Simulation summary

When In2GeS (Pmm2) is calculated with HSE06, the theoretical band gap is 0.32 eV.
We ran PBEsol on V2SnO6 (C2/c) (at the lattice parameters of SnNb2O6) and found that its theoretical band gap is 0.83 eV.
We ran HSE06 on Mo2SnS8 (C2/m) (remark: doubtful: it includes the strain energy of another functional's geometry) and found that its enthalpy of formation is -0.14 eV per atom.
We ran PBEsol on Ni5Te8 (C2/m) and found that its average volume per atom is 20.9 Å³/atom.
When NiVSi3 (P2/m) (at the lattice parameters of HfNiSi3) is calculated with r²SCAN, the density of states N(E) averaged over approximately E_F ± 0.2 eV is 0.389 states/eV per atom, the spin polarisation in the vicinity of the Fermi level is 34.76 % and the highest spin magnetic moment among all atomic sites is 2.121 μB.
We ran HSE06 on CrCuSrS3 (Cmcm) (magnetic configuration: parallel) and found that its net spin moment is 0.50 μB per atom.
We ran r²SCAN on LuSmSi (I4/mmm) (remark: doubtful: it includes the strain energy of another functional's geometry) and found that its enthalpy of formation is -0.58 eV per atom.
We ran SevenNet-0+D3(BJ) (machine-learned potential) on Ba3Ga2O6 (R-3c) (remark: without LO-TO splitting) and found that its maximum zone-center phonon frequency (no LO-TO splitting) is 642 1/cm.
When Ga2BN3 (Imm2) (under an applied pressure of 2.5 GPa) is calculated with PBEsol, the lowest optical phonon frequency at Γ (imaginary shown as negative) is 176.9 1/cm.
When In3B2Sb5 (I-4m2) is calculated with MVS, the density of states N(E) averaged over approximately E_F ± 0.2 eV is 0.045 states/eV per atom.
When C4Br2F6Te (C2/c) (under an applied pressure of 6 GPa) is calculated with r²SCAN+D3(BJ), the hole effective mass m_h* harmonically averaged over directions is 1.483 m₀.
When Cu6Si2O7 (P2/c) is calculated with r²SCAN, the volumetric mass density is 5.314 g cm⁻³, the avg. NN distance r_NN is 1.768 Å, the a-axis lattice constant is 7.499 Å, the b-axis lattice constant is 5.188 Å, the c lattice constant is 9.437 Å and the angle between the a and c axes of the conventional cell is 110.7 deg.
We ran r²SCAN on GaB2NAs2 (P3m1) and found that its a-axis lattice constant is 3.326 Å, its c lattice constant is 8.198 Å, its volumetric mass density is 5.395 g cm⁻³ and its avg. NN distance r_NN is 1.885 Å.
We ran OFR2 on TiCdTeO6 (P-31c) and found that its theoretical band gap is 2.35 eV.
We ran LDA on Cu3MoS4 (P-43m) and found that its theoretical band gap is 0.00 eV.
When MoNbSe4 (P-3m1) is calculated with GFN1-xTB (tight binding) (remark: doubtful: it relaxed to a cell whose proportions differ from the given one's by over 8%), the average volume per atom is 18.8 Å³/atom.